Formula & Space group & Method & Result \\
\hline
Ta$_{4}$VMo & P4/mmm & r²SCAN & ρλ figure of merit along the worst transport axis 17.0 ×10⁻¹⁶ Ω m² \\
CaNi2In & Pmma & r²SCAN & ρλ figure of merit along the worst transport axis 15.6 ×10⁻¹⁶ Ω m² \\
LaCeGe$_{4}$ & I$\bar{4}$m2 & r²SCAN & ρλ figure of merit along the worst transport axis 23.2 ×10⁻¹⁶ Ω m² \\
Ca$_{3}$Zn$_{2}$In & P4/mmm & r²SCAN & ρλ figure of merit along the worst transport axis 15.9 ×10⁻¹⁶ Ω m² \\
NbWAl$_{6}$ & P4/mmm & r²SCAN & ρλ figure of merit along the worst transport axis 25.9 ×10⁻¹⁶ Ω m² \\
Ni$_{6}$SiAs & P4/mmm & r²SCAN & ρλ figure of merit along the worst transport axis 22.9 ×10⁻¹⁶ Ω m² \\
SrCaCuAs$_{2}$ & Cmc2$_{1}$ & r²SCAN & ρλ figure of merit along the worst transport axis 56.0 ×10⁻¹⁶ Ω m² \\
Sc$_{4}$MgC$_{2}$Te & P$\bar{6}$m2 & r²SCAN & ρλ figure of merit along the worst transport axis 640 ×10⁻¹⁶ Ω m² \\
Sr2Pd6AsTe & Pmmn & r²SCAN & ρλ figure of merit along the worst transport axis 39.6 ×10⁻¹⁶ Ω m² \\
Ti$_{3}$IrGa$_{2}$ & P4/mmm & r²SCAN & ρλ figure of merit along the worst transport axis 16.5 ×10⁻¹⁶ Ω m²; spin polarization of the current 1 % \\
Y$_{2}$NiSi$_{3}$ & Fmmm & r²SCAN & ρλ figure of merit along the worst transport axis 21.5 ×10⁻¹⁶ Ω m² \\
CrMn$_{6}$Co$_{5}$ & Cmmm & r²SCAN & ρλ figure of merit along the worst transport axis 18.8 ×10⁻¹⁶ Ω m²; spin polarization of the current 43 % \\
Sr$_{2}$Pd$_{4}$AlSn$_{3}$ & P$\bar{4}$m2 & r²SCAN & ρλ figure of merit along the worst transport axis 24.2 ×10⁻¹⁶ Ω m² \\
Y$_{3}$Sc$_{3}$IrGe$_{2}$ & Amm2 & r²SCAN & ρλ figure of merit along the worst transport axis 184 ×10⁻¹⁶ Ω m² \\
Mg$_{6}$Ag$_{3}$Zn & P2$_{1}$/m & r²SCAN & ρλ figure of merit along the worst transport axis 15.0 ×10⁻¹⁶ Ω m² \\
Ba$_{2}$MgGa$_{3}$ & Cm & r²SCAN & ρλ figure of merit along the worst transport axis 28.9 ×10⁻¹⁶ Ω m² \\
MgTiPd6 & P4/mmm & r²SCAN & ρλ figure of merit along the worst transport axis 14.3 ×10⁻¹⁶ Ω m² \\
GaZr$_{2}$Te$_{4}$ & C2/m & r2SCAN+rVV10 & ρλ figure of merit along the worst transport axis 64.8 ×10⁻¹⁶ Ω m² \\
Zr5CuSb3 & P63/mcm & r²SCAN & ρλ figure of merit along the worst transport axis 41.6 ×10⁻¹⁶ Ω m² \\
Na$_{3}$Ag$_{2}$IrO$_{6}$ & C2/m & r²SCAN & ρλ figure of merit along the worst transport axis 415 ×10⁻¹⁶ Ω m² \\
RuAlSi & P$\bar{1}$ & r²SCAN & ρλ figure of merit along the worst transport axis 91.4 ×10⁻¹⁶ Ω m² \\
Co$_{5}$Pt & Cmmm & r²SCAN & ρλ figure of merit along the worst transport axis 8.60 ×10⁻¹⁶ Ω m²; spin polarization of the current 41 % \\
Ta$_{5}$W$_{4}$Cr & P4/mmm & r²SCAN & ρλ figure of merit along the worst transport axis 11.2 ×10⁻¹⁶ Ω m²; spin polarization of the current 2 % \\
TiTa$_{2}$Sn & Cmcm & r²SCAN & ρλ figure of merit along the worst transport axis 31.0 ×10⁻¹⁶ Ω m² \\
Y$_{2}$InN & P6$_{3}$/mmc & r²SCAN & ρλ figure of merit along the worst transport axis 49.7 ×10⁻¹⁶ Ω m² \\
Y6GaSi2 & Immm & r²SCAN & ρλ figure of merit along the worst transport axis 79.9 ×10⁻¹⁶ Ω m² \\
NbV$_{6}$Mo & Amm2 & r²SCAN & ρλ figure of merit along the worst transport axis 14.9 ×10⁻¹⁶ Ω m² \\
K$_{4}$Au$_{7}$Ge$_{2}$ & R$\bar{3}$m & r²SCAN & ρλ figure of merit along the worst transport axis 54.8 ×10⁻¹⁶ Ω m² \\
Y$_{5}$Pd$_{4}$In & P4/mmm & r²SCAN & ρλ figure of merit along the worst transport axis 19.3 ×10⁻¹⁶ Ω m² \\
V$_{2}$Cr$_{2}$C$_{3}$ & C2/m & r²SCAN & ρλ figure of merit along the worst transport axis 21.8 ×10⁻¹⁶ Ω m² \\
Pd$_{9}$CuAg$_{2}$ & P4/mmm & r²SCAN & ρλ figure of merit along the worst transport axis 8.20 ×10⁻¹⁶ Ω m²; spin polarization of the current 5 % \\
Ti5NbMn4 & P4/mmm & r²SCAN & ρλ figure of merit along the worst transport axis 82.6 ×10⁻¹⁶ Ω m² \\